Computed values

At the PBEsol level, the neutral fluorine self-interstitial in FeTlF6 in #148 (32-site supercell) shows a cell spin magnetic moment of 19 μ_B and a maximum local spin moment of 3.668 μ_B.
According to LDA, arsenic substituting for selenium in Cd2SeTe in #26 (1 of 8 replaced) (remark: doubtful) has a cell spin magnetic moment of 0.246 μ_B and a maximum local spin moment of 0.088 μ_B.
According to PBEsol, neutral antisite antimony on the gallium sublattice (site 3 of 5) in Al3Ga5Sb8 in #8 (48-site supercell) (remark: doubtful) has a cell spin magnetic moment of 0.371 μ_B and a maximum local spin moment of 0.037 μ_B.
According to vdW-DF-cx, a neutral strontium-site vacancy in CaSrNI in #187 (32-site supercell) has a cell spin magnetic moment of 2 μ_B and a maximum local spin moment of 0.577 μ_B.
At the vdW-DF2 level, a neutral Nb vacancy in Cs5Nb2S4Br9 in Immm (40-atom cell) shows a cell spin magnetic moment of 1.01 μ_B and a maximum local spin moment of 0.320 μ_B.
According to r2SCAN, Ru substituting for Ag in AgGaTe2 in I-42d (1 in 8) (remark: doubtful) has a cell spin magnetic moment of 0.185 μ_B and a maximum local spin moment of 0.127 μ_B.
According to AM05, Sr substituting for Ba in Ba3Cr2S6 in R-3c (1 in 12) (remark: not the ground state) has a cell spin magnetic moment of 24 μ_B and a maximum local spin moment of 2.993 μ_B.
According to r2SCAN, P substituting for O (5-fold site) in perovskite YTiO3 in Pnma (1 in 24) has a cell spin magnetic moment of 7 μ_B and a maximum local spin moment of 0.727 μ_B.
At the MGGAC level, barium substituting for strontium in CrScSr3O6 in #167 (with 8.33% barium) (remark: not the ground state) shows a cell spin magnetic moment of 12 μ_B and a maximum local spin moment of 2.782 μ_B.
At the r2SCAN level, a neutral chromium-site vacancy in CrAgSrSe3 in #11 (24-site supercell) (remark: doubtful: the moment doesn't fit the electron count, so bands are partly filled on this k-mesh) shows a cell spin magnetic moment of 7.267 μ_B and a maximum local spin moment of 3.054 μ_B.
According to PBEsol+D3(BJ), antimony substituting for tellurium (next to 3 Hg and 1 Zn) in Zn2Hg2S3Te in #6 (1 of 4 replaced) (remark: doubtful) has a cell spin magnetic moment of 0.133 μ_B and a maximum local spin moment of 0.021 μ_B.
At the r2SCAN+D3(BJ) level, a neutral oxygen-site vacancy in YLa3O6 in #187 (30-site supercell) (remark: doubtful: the moment doesn't fit the electron count, so bands are partly filled on this k-mesh) shows a cell spin magnetic moment of 0.926 μ_B and a maximum local spin moment of 0.045 μ_B.
According to r2SCAN+D3(BJ), a neutral H vacancy in YC3O6H3 in R3m (26-atom cell) has a cell spin magnetic moment of 1 μ_B and a maximum local spin moment of 0.235 μ_B.
At the LDA level, magnesium substituting for silicon (6-fold site) in gamma-trisilicon tetranitride (with 16.7% magnesium) (remark: doubtful) shows a cell spin magnetic moment of 0.351 μ_B and a maximum local spin moment of 0.023 μ_B.
At the PBEsol level, a neutral Ca vacancy in Ca3SiO5 in P63mc (36-atom cell) (remark: doubtful) shows a cell spin magnetic moment of 0.000 μ_B.
According to AM05+U, antimony substituting for magnesium in VMgO3 in #63 (1 of 6 replaced) has a cell spin magnetic moment of 7 μ_B and a maximum local spin moment of 1.885 μ_B.
According to PBEsol, Na substituting for Nb in NbCo2 in Fd-3m (1 in 8) (remark: doubtful) has a cell spin magnetic moment of 2.945 μ_B.
According to PBEsol, As substituting for Te (next to 1 Ag and 3 Mn) in NaAgMnTe2 in P3m1 (1 in 12) (remark: not the ground state) has a cell spin magnetic moment of 29 μ_B and a maximum local spin moment of 4.285 μ_B.
At the HLE16 level, bismuth substituting for vanadium in α-copper(II) orthovanadate (1 of 4 replaced) shows a cell spin magnetic moment of 6 μ_B and a maximum local spin moment of 0.497 μ_B.
At the PBEsol+U level, I substituting for Se in chalcopyrite CuBSe2 in I-42d (1 in 16) shows a cell spin magnetic moment of 0.998 μ_B and a maximum local spin moment of 0.175 μ_B.
According to mTASK, C substituting for N (site 7 of 8) in InGaAl2N4 in P3m1 (1 in 24) (remark: doubtful) has a cell spin magnetic moment of 1 μ_B and a maximum local spin moment of 0.340 μ_B.
According to r2SCAN, bismuth substituting for tellurium (site 4 of 4) in Zn3HgTe4 in #160 (1 of 16 replaced) (remark: doubtful: the moment doesn't fit the electron count, so bands are partly filled on this k-mesh) has a cell spin magnetic moment of 0.556 μ_B and a maximum local spin moment of 0.100 μ_B.
At the PBEsol level, a neutral H vacancy in H4MnO2Cl2 in C2/m (36-atom cell) (remark: not the ground state) shows a cell spin magnetic moment of 19 μ_B.
At the rVV10 level, a neutral Mo-on-Se antisite (site 4 of 4) in Mo4SSe4Te3 in Cm (24-atom cell) shows a cell spin magnetic moment of 2 μ_B and a maximum local spin moment of 1.544 μ_B.